## vanadium-doped SnO2 (space group P42/mnm) with 4.17% of the tin substituted (1.1×10²¹ dopant atoms/cm³), neutral dopants in a periodic supercell, undoped r2SCAN lattice parameters, without SOC
HSE06 on r2SCAN geometries results
remark: not checked against measurements
Ē(third-lowest majority-spin V d level, CB) − E_VBM: 5.98 eV
bottom of the third-lowest majority-spin V d level in the conduction band (above the valence band edge): 5.73 eV
top of the third-lowest majority-spin V d level in the conduction band (above the valence band edge): 6.07 eV
third-lowest majority-spin V-d level occupancy in the conduction band: 0.0 %
share on V of the third-lowest majority-spin V d level in the conduction band: 49 %